Computed values

At the LAK on r2SCAN geometries level, the O atom (of those within 4 Å) whose 1s level changes most at interstitial H (charge -1) in a-GaZnO (Ga:Zn = 1:2) (remark: such values missed their lab check; a learned potential made the glass; some sites include a lasting rearrangement of the glass; most sites probably have a lower form) shows an average absolute ¹⁷O quadrupole coupling constant C_Q for the 6 sites where O is bonded to 1 Ga and 3 Zn of 2.83 MHz and a mean ¹⁷O abs(C_Q), 5 sites bonded to 4 Zn of 2.60 MHz. According to HSE06 on r2SCAN geometries, the O atom (of those within 4 Å) whose 1s level changes most at interstitial H (charge -1) in amorphous In-Ga-Zn-O (In:Ga:Zn = 1:2:1) (remark: such values missed their lab check; a learned potential made the glass; most sites include a lasting rearrangement of the glass; most sites probably have a lower form) has a mean magnitude of the ¹⁷O quadrupolar coupling constant C_Q over 31 sites of 4.19 MHz, a smallest absolute ¹⁷O quadrupole coupling constant C_Q among 31 sites of 2.33 MHz, a maximum magnitude of the ¹⁷O quadrupolar coupling constant C_Q over 31 sites of 6.78 MHz, a 1σ dispersion in the magnitude of C_Q (e²qQ/h) for ¹⁷O over 31 sites of 1.16 MHz, an average absolute ¹⁷O quadrupole coupling constant C_Q for the 6 sites where O is bonded to 2 Ga and 1 Zn of 5.11 MHz and an average absolute ¹⁷O quadrupole coupling constant C_Q for the 4 sites where O is bonded to 1 In and 2 Ga of 4.41 MHz. According to DFT (r2SCAN), a hydroxyl's O at an O vacancy holding two H (charge +2) in a-InZnO (In:Zn = 1:5) (remark: such values missed their lab check; a learned potential made the glass; some sites include a lasting rearrangement of the glass) has a mean magnitude of the ¹⁷O quadrupolar coupling constant C_Q over 6 sites of 4.97 MHz, a smallest absolute ¹⁷O quadrupole coupling constant C_Q among 6 sites of 3.39 MHz, a maximum magnitude of the ¹⁷O quadrupolar coupling constant C_Q over 6 sites of 7.09 MHz and a 1σ dispersion in the magnitude of C_Q (e²qQ/h) for ¹⁷O over 6 sites of 1.22 MHz. At the HSE06 on r2SCAN geometries level, the O atom (of those within 4 Å) whose 1s level changes most at interstitial H (charge -1) in a-InGaO (In:Ga = 1:5) (remark: such values missed their lab check; a learned potential made the glass; some sites include a lasting rearrangement of the glass; most sites probably have a lower form) shows an average absolute ¹⁷O quadrupole coupling constant C_Q for the 8 sites where O is bonded to 1 In and 2 Ga of 5.85 MHz and an average absolute ¹⁷O quadrupole coupling constant C_Q for the 5 sites where O is bonded to 1 In and 3 Ga of 2.95 MHz. At the LAK on r2SCAN geometries level, a hydroxyl's O at interstitial H (charge -1; with two electrons trapped on metals) in amorphous In-Ga-Zn-O (In:Ga:Zn = 2:3:1) (remark: such values missed their lab check; a learned potential made the glass; some sites may ionize in a larger cell; some sites aren't minima in HSE06; some sites include a lasting rearrangement of the glass; most sites are probably less stable than at charge +1) shows a mean magnitude of the ¹⁷O quadrupolar coupling constant C_Q over 34 sites of 5.69 MHz, a smallest absolute ¹⁷O quadrupole coupling constant C_Q among 34 sites of 3.80 MHz, a maximum magnitude of the ¹⁷O quadrupolar coupling constant C_Q over 34 sites of 7.83 MHz, a 1σ dispersion in the magnitude of C_Q (e²qQ/h) for ¹⁷O over 34 sites of 0.86 MHz, a mean ¹⁷O abs(C_Q), 3 sites bonded to 2 Ga of 6.04 MHz and an average absolute ¹⁷O quadrupole coupling constant C_Q for the 6 sites where O is bonded to 2 In and 1 Ga of 5.60 MHz. According to HSE06 on r2SCAN geometries, a hydroxyl's O at interstitial H (charge +1) in amorphous In-Ga-Zn-O (In:Ga:Zn = 3:1:2) (remark: such values missed their lab check; a learned potential made the glass; some sites aren't minima in HSE06; some sites include a lasting rearrangement of the glass) has a mean magnitude of the ¹⁷O quadrupolar coupling constant C_Q over 29 sites of 5.46 MHz, a smallest absolute ¹⁷O quadrupole coupling constant C_Q among 29 sites of 2.39 MHz, a maximum magnitude of the ¹⁷O quadrupolar coupling constant C_Q over 29 sites of 6.93 MHz, a 1σ dispersion in the magnitude of C_Q (e²qQ/h) for ¹⁷O over 29 sites of 1.03 MHz and an average absolute ¹⁷O quadrupole coupling constant C_Q for the 9 sites where O is bonded to 2 In and 1 Zn of 5.30 MHz. According to LAK on r2SCAN geometries, the O atom (of those within 4 Å) whose 1s level changes most at an O vacancy (charge +2) in amorphous In-Ga-Zn oxide (In:Ga:Zn = 10:1:1) (remark: such values missed their lab check; a learned potential made the glass; some sites aren't minima in HSE06; some sites include a lasting rearrangement of the glass) has an average absolute ¹⁷O quadrupole coupling constant C_Q for the 8 sites where O is bonded to 3 In and 1 Zn of 2.34 MHz and a mean ¹⁷O abs(C_Q), 10 sites bonded to 4 In of 2.28 MHz. According to DFT (r2SCAN), the O atom (of those within 4 Å) whose 1s level changes most at an O vacancy (charge +2) in amorphous In-Ga-Zn-O (In:Ga:Zn = 5:1:6) (remark: such values missed their lab check; a learned potential made the glass; some sites aren't minima in HSE06; some sites include a lasting rearrangement of the glass) has a mean magnitude of the ¹⁷O quadrupolar coupling constant C_Q over 28 sites of 3.25 MHz, a smallest absolute ¹⁷O quadrupole coupling constant C_Q among 28 sites of 0.96 MHz, a maximum magnitude of the ¹⁷O quadrupolar coupling constant C_Q over 28 sites of 5.88 MHz, a 1σ dispersion in the magnitude of C_Q (e²qQ/h) for ¹⁷O over 28 sites of 1.38 MHz, an average absolute ¹⁷O quadrupole coupling constant C_Q for the 3 sites where O is bonded to 2 In and 1 Zn of 4.45 MHz and a mean ¹⁷O abs(C_Q), 3 sites bonded to 4 In of 2.57 MHz.